Ta5Nb4Rh2 (C2/m) by r2SCAN meta-GGA -> elastic constant (C46) -2.8 GPa
Ca2Pd2Ga3 (C2/m) by r2SCAN meta-GGA -> unscreened plasma energy of free electrons 4.29 eV, least unscreened plasma energy over polarisations 3.48 eV, lowest plasmon 12.93 eV, plasmonic quality −ε1/ε2 at 633 nm 0.23, sunlight absorbed by an opaque piece 39 %, daylight through a 10 nm film 31 %
ScMg2Pd2 (C2/m) by r2SCAN meta-GGA -> electrons per atom (filled shells, Sc 3d) 1.9, band centre from the Fermi level (filled shells, Sc 3d) -2.20 eV, electrons per atom (filled shells, Pd 4d) 9.5, band centre from the Fermi level (filled shells, Pd 4d) -3.41 eV
Hf2TiC2 (C2/m) by r2SCAN meta-GGA -> elastic constant (C11) 372 GPa, elastic constant (C12) 82.8 GPa, elastic constant (C13) 99.4 GPa, elastic constant (C22) 419 GPa, elastic constant (C23) 91.1 GPa, elastic constant (C33) 349 GPa